First-principles data

With DFT-r2SCAN, we obtain for tetragonal Sc2Mg [I4/mmm, no. 139] a heat of formation of -0.03 eV atom⁻¹.

Calculations on AuCu3-type YTl3 with DFT-r2SCAN yield a crystal density of 11.01 g cm⁻³, an energy relative to competing phases of -24 meV atom⁻¹, a crystal binding energy relative to isolated atoms of 2.89 eV atom⁻¹ and a total density of states (TDOS) at EF of 0.49 per eV per atom.

With DFT-r2SCAN, we obtain for hexagonal CaPdP [P63/mmc, no. 194] a magnetic moment of 0.00 μ_B/atom.

Calculations on scheelite erbium vanadate with DFT-r2SCAN yield a heat of formation of -3.30 eV atom⁻¹.

Calculations on orthorhombic Hg2CdTe2I2 [I212121, no. 24] with r2SCAN+rVV10 yield a K0 of 18 GPa, a shear modulus of 7 GPa and a tensile modulus of 18 GPa.

With r2SCAN+rVV10, we obtain for hexagonal Li2BaSrBi2 [P-6m2, no. 187] a CBM effective mass of 0.42 m0.

Calculations on orthorhombic lithium zinc orthosilicate [Pmn21, no. 31] with DFT-r2SCAN yield a volume of 10.1 A^3/atom.

Calculations on Bi2In2Te3Se2 [R-3m] with DFT-HSE06 yield a calculated minimum vertical gap between the valence and conduction bands of 0.62 eV.

Calculations on orthorhombic GeSiAs2Se2 [Pnna, no. 52] with r2SCAN+rVV10 (remark: without LO-TO splitting) yield a maximum zone-center phonon frequency (no LO-TO splitting) of 457 cm^-1.

Calculations on monoclinic GaPN2 [Pc, no. 7] with DFT-HSE06 yield an energy relative to competing phases of 105 meV atom⁻¹.

With DFT-r2SCAN, we obtain for rhombohedral ThB2C [R-3m, no. 166] a heat of formation of -0.59 eV atom⁻¹.

With DFT-HSE06, we obtain for Ba2SrMoO6 [Fm-3m] a volume of 15.8 A^3/atom.

Calculations on tetragonal ScCoAl5 [P4/mmm, no. 123] with DFT-PBEsol yield a ρel-ph (T = 300 K, lowest-resistivity direction) of 8.95 uOhm cm, a ratio of the largest to the smallest principal resistivity of 2.21, a resistivity due to phonon scattering at 77 K, calculated with Ziman's formula of 0.94 uOhm cm, a phonon-limited (1/ρ)(dρ/dT) at room temperature of 0.40 % per K, an electron momentum relaxation time at room temperature (Drude model) of 22.6 fs and a Drude plasma frequency ωp from PBEsol of 4.45 eV.

With DFT-r2SCAN, we obtain for cubic PdAgCd2 [Fm-3m, no. 225] a solar absorptance αs (flat surface) of 17 %, a Q_LSP (−ε′/ε″) at 633 nm of 10.11, a reflectance (633 nm) of 95 %, a visible light transmittance of a film 10 nm thick of 69 %, a polarization-dependent reflectance difference (633 nm) of 0 points and a middle principal plasma frequency normalised by the highest of 1.

Calculations on cubic UZr3C4 [Pm-3m, no. 221] with DFT-r2SCAN yield a crystal density of 8.45 g cm⁻³, a crystal binding energy relative to isolated atoms of 7.41 eV atom⁻¹ and a total density of states (TDOS) at EF of 0.551 per eV per atom.

Calculations on cubic MgPd6PbB [F-43m, no. 216] with a learned potential, at 300 K with vibrations, on a structure that the potential relaxed and DFT didn't yield a mean atomic volume at room temperature from a machine-learned force field with lattice vibrations of 14.98 A^3/atom.